Simulation summary

We ran LAK on trigonal CaH₁₂O₆Br₂ in No. 150 and found that its mean electron mass is 0.41 m_e.